Simulation summary

With r2SCAN+U, we obtain for cubic Cr<sub>3</sub>B<sub>7</sub>O<sub>13</sub>Br boracite (remark: without LO-TO splitting) a highest zone-center phonon of 1240 cm-1.
Calculations on Nd2CoMnO6 (P21/c) with r2SCAN+U (remark: without LO-TO splitting) yield a highest zone-center phonon of 624 cm-1.
Calculations on Cs<sub>2</sub>NaCoC<sub>6</sub>N<sub>6</sub> (P2<sub>1</sub>/c) with r2SCAN meta-GGA (remark: without LO-TO splitting) yield a highest zone-center phonon of 2216 cm-1.
Calculations on In<sub>2</sub>AuAgS<sub>4</sub> (I-42m) with r2SCAN+rVV10 (remark: has imaginary modes; without LO-TO splitting) yield a highest zone-center phonon of 324 cm-1.
Calculations on La2GeO4(CO3) (P-1) with r2SCAN meta-GGA (remark: without LO-TO splitting) yield a highest zone-center phonon of 1462 cm-1.
With r2SCAN meta-GGA, we obtain for olivine Fe<sub>2</sub>GeS<sub>4</sub> (remark: without LO-TO splitting) a highest zone-center phonon of 412 cm-1.
With r2SCAN+rVV10, we obtain for MgK<sub>2</sub>Cl<sub>4</sub> (I4/mmm) (remark: without LO-TO splitting) a highest zone-center phonon of 326 cm-1.
With r2SCAN meta-GGA, we obtain for Sr3O2(AsO4) (Cmc21) (remark: without LO-TO splitting) a highest zone-center phonon of 814 cm-1.
Calculations on BaCuP (P-6m2) with r2SCAN meta-GGA (remark: without LO-TO splitting) yield a highest zone-center phonon of 232 cm-1.
Calculations on Co<sub>6</sub>ZrGe<sub>6</sub> (P6/mmm) with r2SCAN meta-GGA (remark: has imaginary modes; without LO-TO splitting) yield a highest zone-center phonon of 361 cm-1.
Calculations on Ca5MgS6 (C2/m) with r2SCAN meta-GGA (remark: without LO-TO splitting) yield a highest zone-center phonon of 290 cm-1.
With r2SCAN meta-GGA, we obtain for AlSr<sub>2</sub>NaP<sub>3</sub> (C2/m) (remark: without LO-TO splitting) a highest zone-center phonon of 437 cm-1.